DFT results

- Ba4Bi3SbO10 [P1]: r²SCAN static k value 25.6
- Rb2GeSeTe [P2_1/m], constrained to the K2GeSeTe lattice: GGA-PBEsol (remark: doubtful) static k value 12.8
- Ag3SnF7 [Cm], pressure: 4 GPa: GGA-PBEsol (remark: doubtful) static k value 10.3
- Mg2GeO4 (magnesium orthogermanate) [I-42m]: r²SCAN static k value 5.3
- LaYW2N6 [Amm2]: GGA-PBEsol static k value 20.8
- Zn3HgW2O8 [P1], -2.4% uniaxial strain along [001]: GGA-PBEsol static k value 21.3
- SrInClBr2 [P21/m], +2.4% biaxial strain in the (001) plane, other dimensions held: GGA-PBEsol static k value 11.5
- Ca2CdSeO6 [R3], constrained to the Ca2CdTeO6 lattice: r²SCAN static k value 17.7
- cubic double perovskite Ba2ScTaO6: GGA-PBEsol static k value 43.2
- CdZnSe2 [P-4m2], (001) biaxial strain, ε = -1%: GGA-PBEsol (remark: doubtful) static k value 11.8
- Zn6S3Se2Te [P-4m2]: GGA-PBEsol (remark: doubtful) static k value 10.1
- LiSrRhF6 [P312]: r²SCAN static k value 6.2
- Na2MgHgF6 [R3], ε = +1% along [1-100], all other strain components zero: GGA-PBEsol static k value 7.1
- YAlF6 [Fm-3m], (001) biaxial strain, ε = -3%: GGA-PBEsol static k value 5.6
- Cs2CdZrO4 [I-4]: GGA-PBEsol static k value 12.7
- CsRbK2Au2Sb2 [Pm], -1.5% biaxial strain in (001), no Poisson relaxation: r²SCAN static k value 11.5
- SiS2 (silicon disulfide) [P3_221]: r²SCAN static k value 8.2
- SrCaSn2TeS3 [Pm]: r²SCAN (remark: doubtful) static k value 22.6
- CrVO4-type indium vanadate, +1.5% biaxial strain in (100), no Poisson relaxation: GGA-PBEsol static k value 9.7
- NaYRuH6 [F-43m]: GGA-PBEsol static k value 12.2
- Sr2CaMg6Sb6 [P-31m]: GGA-PBEsol static k value 16.4
- Rb4BeP2 [R-3m]: r2SCAN+D3(BJ)-ATM static k value 7.7
- K2GeCl6 [I4/m], strained +3% in shear between [100] and [001]: r²SCAN static k value 6.8
- AlInN2 [P-4m2], +2% uniaxial strain along [100]: r²SCAN static k value 10.3